InGaZnO₄ (amorphous), O atom (neighbours Ga at 1.92 Å (which has 4 O), Ga at 2.12 Å (5 O), In at 2.16 Å (5 O), In at 2.22 Å (5 O); 3.6 Å from the defect) at interstitial H (charge -1; as H on metal; nearest metals Zn at 1.7 Å, In at 1.9 Å, Zn at 2.6 Å, Zn at 3.4 Å and Ga at 3.4 Å) by r²SCAN ΔSCF (remark: not checked against measurements; a learned potential made the glass; usually not the lowest form at this charge; without the cell's charged background, about 0.2 eV higher per unit of positive charge) => core-level O 1s binding-energy shift (relative to its element's mean in the defect-free film) 0.72 eV